Calculated properties

| Formula | Symmetry | Case | Theory | Result |
|---|---|---|---|---|
| monoclinic ordered Cd₀.₅Zn₀.₅Te₀.₇₅Se₀.₂₅ | C2 | (101) facet | DFT-r2SCAN | surface energy per unit area 0.30 J/m2 |
| tetragonal Al₂GeSe | I4̄2d | - | G0W0@r2SCAN (with r2SCAN's spin-orbit coupling added) | calculated direct QP gap (G₀W₀+SOC) 2.21 eV; calculated G0W0+SOC direct–fundamental gap difference 0.12 eV |
| rhombohedral LiMg₃Y₄ | R3̄m | - | DFT-r2SCAN | degree of current spin polarization (negative when minority-spin dominated) 1 %; ωp,min over all directions 3.02 eV; ħω_p (largest principal component) 3.09 eV; ρλ figure of merit 16.4 10⁻¹⁶ Ω m²; resistivity–mean free path product along the most favorable axis 16.3 10⁻¹⁶ Ω m²; highest ρλ among the transport axes 16.5 10⁻¹⁶ Ω m² |
| orthorhombic Nb₈O₁₄Sr | Pbam | - | strained cells' levels (r2SCAN, without spin-orbit coupling) | hole deformation potential Ξh 1.1 eV |